First-principles data

tantalum germanide (Ta2Ge) (I4/mmm), same cell size and shape as Ta2Sn by SOGGA → lowest Γ-point phonon frequency excluding acoustic modes (imaginary reported as negative) 133.5 cm^-1
MgB2C2 (I4/mcm) by DFT-LDA → lowest Γ-point phonon frequency excluding acoustic modes (imaginary reported as negative) 74.16 cm^-1
Ga2AlSbTe3 (Cm), same cell size and shape as Ga2AlAsTe3 by DFT (PBEsol) (remark: without LO-TO splitting) → highest Γ-point phonon frequency 374 cm^-1
Hg3ZnS3Te (R3m) by PBEsol+U → V/N 26 A^3/atom
indium gallium arsenide (InGa3As4) (P3m1) by vdW-DF3-opt1 → V/N 24 A^3/atom
Co-Ni-Fe compound CoNi3Fe2 (P2/m) by DFT (PBEsol) → incompressibility 222 GPa
SnGeSi4 (P3m1) by DFT (PBEsol) → formation energy 0.1 eV/atom
W2Mo4CoRu3 (Amm2) by DFT (PBEsol) (remark: doubtful: the cell and its end members may not have kept one structure) → mixing enthalpy with respect to I4mm WMo2Co2 and I4mm WMo2Ru2 -0.712 meV/atom